DFT results

| crystal | symmetry | case | method | remark | result |
|---|---|---|---|---|---|
| germanium | Pm-3n, No. 223 | - | hybrid DFT (HSE06) | - | theoretical VBM–CBM gap 0.00 eV |
| scandium germanide (Sc5Ge3) | P63/mcm, No. 193 | biaxially strained by +3% in the (0001) plane | PET-OMAD-S (machine-learned potential) | - | strain energy 22.23 meV per atom; mean in-plane normal stress in the tension-positive convention 5.707 GPa |
| Hf-Ta-W-Cr compound Hf2TaWCr8 | P-4m2, No. 115 | - | MS-B86bl | - | formation energy from the elements 0.05 eV per atom |
| In2GaTe2S | P4mm | at 1 GPa | r2SCAN+D3(BJ) | - | theoretical VBM–CBM gap 0.00 eV |
| InAl2C | P63/mmc | - | HSEsol | - | theoretical VBM–CBM gap 0.00 eV |
| MoCoCu2 | P4/mmm | - | EAM (force field) | without LO-TO splitting | highest Γ-point phonon frequency 294 1/cm |
| B1 aluminium nitride | - | +0.75% axial strain in the [001] direction | MEAM (force field) | - | strain energy 0.551 meV per atom; uniaxial tensile stress (negative in compression) 2.699 GPa |
| MgCu2WN4 | I-42m | -1.5% uniaxial strain along [100] | PET-MAD-S 1.6 (machine-learned potential) | - | cell volume per atom 11.8 Å³/atom |